Computed values

Q: What does DFT-PBEsol give for the Co solute atom at the (111) surface of platinum in Fm$\bar{3}$m (Co dopant occupying a surface Pt lattice site at the step foot, one dopant per 8.3 Å step length, non-reconstructed (332) vicinal slab, 12.8 Å terraces, close-packed B-step with a triangular microfacet)?
A: The vertical distance above the unrelaxed step edge is -2.22 angstrom, the lateral distance from the unrelaxed step edge (positive towards the lower terrace) is 0.92 angstrom and the shortest Co-Pt interatomic distance is 2.68 angstrom.